Calculated properties

With r²SCAN+rVV10, we obtain for cubic LaAlO$_3$ (110) grown on fluorite-type NiSi$_2$ (110) (remark: an idealized interface; this method failed its lab check) an inverse interface capacitance with relaxed ions of 0.0 m²/F and an added equivalent oxide thickness with relaxed ions of 0.0 Å.
Calculations on a Ta$_5$Si$_3$ contact to Si (100), with segregated B with r²SCAN with HSE06 band edges (remark: this method failed its lab check) yield an electron barrier of 0.49 eV and a hole barrier of 0.63 eV.